formula & space group & case & theory & remark & result \\
\hline
Pm-3m LuPd(100) on Pbca ZnAs(100) & - & - & r2SCAN+rVV10 with HSE06 band edges & this method failed a lab check: a barrier's change between two metals on one substrate & Schottky barrier to the conduction band 0.49 eV; Schottky barrier to the valence band 0.42 eV \\
bulk Janus 3R-MoSeS & - & V_Se & HSE06 & - & (0/-) acceptor level above the valence band 0.67 eV; (0/-) acceptor level below the conduction band 0.71 eV; (-/2-) double acceptor level above the valence band 1.10 eV; (-/2-) double acceptor level below the conduction band 0.27 eV \\
FeCoAlGe & No. 216 & - & r2SCAN with spin–orbit coupling & - & Fe orbital moment for magnetization along the c axis 0.019 μ_B; Co orbital moment for magnetization along the c axis 0.020 μ_B; μ_orb of Fe (spins ∥ a) 0.026 μ_B; μ_orb of Co (spins ∥ a) 0.025 μ_B \\
RhSbSe & P213 & interstitial H & HSE06 & - & (0/-) acceptor level above the valence band 1.16 eV; (0/-) acceptor level below the conduction band 0.04 eV \\
8H-SiC & P63mc & holes & HSE06 with spin–orbit coupling & - & peak relaxation-time-normalized power factor at 600 K 34 ×10¹⁰ W/(m K² s); peak relaxation-time-normalized power factor at 900 K 60 ×10¹⁰ W/(m K² s) \\
film of tetragonal Zr₃Te (100) on tetragonal TlInSe₂ (211) & - & - & r2SCAN+rVV10 with HSE06 band edges & this method failed a lab check: a barrier's change between two metals on one substrate & Schottky barrier to the conduction band 0.17 eV \\
MnP2S6 & C2 & - & r2SCAN+rVV10 & - & rms displacement u_rms of Mn along [100] at T = 298 K 0.083 Å; b-axis RMS displacement of Mn at 298 K 0.084 Å; root mean square atomic displacement (Mn, ∥ c, 298 K) 0.106 Å; rms displacement u_rms of P along [100] at T = 298 K 0.085 Å; b-axis RMS displacement of P at 298 K 0.087 Å; root mean square atomic displacement (P, ∥ c, 298 K) 0.104 Å \\
interface of InAs₁₋ₓSbₓ (x = 0.375) with InP₁₋ₓSbₓ (x = 0.625), pseudomorphic on InAs₀.₆₂₅Sb₀.₃₇₅(001) & - & - & HSE06 with spin–orbit coupling & a layer has next to no gap & conduction band offset Ec(second layer) − Ec(first layer) 0.354 eV; computed band gap Eg of the first layer 0.012 eV; computed band gap Eg of the second layer 0.299 eV \\